rhombohedral TmKS2 (R-3m) by SCAN+rVV10 => max. atomic spin moment ms 1.914 Bohr magnetons
monoclinic IrCs3F6 (C2/m), neutral V_Cs (9-fold site), 30-atom cell by PBEsol (remark: doubtful: differences from other cells or methods may come from unequal k-meshes, smearings or other settings) => max. atomic spin moment ms 0.257 Bohr magnetons
rhombohedral AlFeBi2O6 (R-3) by TASK (remark: not the ground state) => max. atomic spin moment ms 4.239 Bohr magnetons
trigonal Mn2TiO6 (10-10) (P-31m), 4.1 Å film by PBEsol+SOC (remark: not the ground state) => max. atomic spin moment ms 2.718 Bohr magnetons, maximum absolute site-resolved orbital moment m_orb 0.025 Bohr magnetons
WTi2O6 (P-31m), (10-10) surface, 8.6 Å film by HSE06 => max. atomic spin moment ms 0.701 Bohr magnetons
cubic FeYF6 (001) (Fm-3m), 12.3 Å film by r2SCAN => max. atomic spin moment ms 4.198 Bohr magnetons
rhombohedral NiLaO3 by HSEsol => max. atomic spin moment ms 1.188 Bohr magnetons
SrCoSeO6 (P312), (11-20) surface, 4.9 Å film by r2SCAN+rVV10 => max. atomic spin moment ms 1.935 Bohr magnetons
cubic Ir3Fe (Pm-3m) by OFR2 (remark: doubtful) => max. atomic spin moment ms 2.885 Bohr magnetons
monoclinic AuRb4ICl2 (P2/m), Te_Cl (site 2 of 2), 1 in 8 by HSE06 (remark: doubtful) => max. atomic spin moment ms 0.778 Bohr magnetons
FrOsF6 (R-3), (11-20) surface, 12.1 Å film by HSEsol => max. atomic spin moment ms 2.332 Bohr magnetons
orthorhombic Zn2MnN3 (Cmc21) by r2SCAN (remark: not the ground state) => max. atomic spin moment ms 1.768 Bohr magnetons, DOS within ~0.4 eV of EF 0.092 states/eV per atom, spin polarisation of the electronic states near the Fermi level 86.00 %
rhombohedral TiMnSc2O6 (R3) by r2SCAN => max. atomic spin moment ms 4.216 Bohr magnetons
cubic SnRuBa2O6 (Fm-3m) by HSE06 => max. atomic spin moment ms 1.322 Bohr magnetons
monoclinic MnCaF6 (010) (C2/m), 8.6 Å film by r2SCAN+rVV10 (remark: doubtful: the result may have an error that comes from the set-up or the analysis) => max. atomic spin moment ms 2.548 Bohr magnetons
GdNbO4 (C2/c), (010) surface, 16.5 Å film by HISS => max. atomic spin moment ms 6.937 Bohr magnetons
hexagonal HgCoZr (P-62m) by LDA (remark: doubtful) => max. atomic spin moment ms 0.009 Bohr magnetons
monoclinic V2WNbS5Te3 (Pm) by HSE06+D3(BJ) (remark: doubtful: the run may have ended in a false, metastable or unconverged electronic or spin state) => max. atomic spin moment ms 1.541 Bohr magnetons
monoclinic V2Al2O7 (001) (C2/c), 4.8 Å film by LDA+U => max. atomic spin moment ms 1.010 Bohr magnetons
monoclinic VSrSi2O7 (P21/m) by r2SCAN+rVV10 => max. atomic spin moment ms 0.781 Bohr magnetons
lithium niobate-type TiMgO3, W_Mg, 1 in 8 by PBEsol (remark: doubtful: the result may have an error that comes from the set-up or the analysis) => max. atomic spin moment ms 0.734 Bohr magnetons
Zn2HfO4 (Imma), neutral Zn vacancy (4-fold site), 28-atom cell by mBJ => max. atomic spin moment ms 0.596 Bohr magnetons
orthorhombic CoLa2O4 (Cmce), N_O (6-fold site), 1 in 16 by HSE03 => max. atomic spin moment ms 2.561 Bohr magnetons
triclinic CoAuF6 (P-1), sheet, 3 layers by rMS-RPBEl => max. atomic spin moment ms 3.085 Bohr magnetons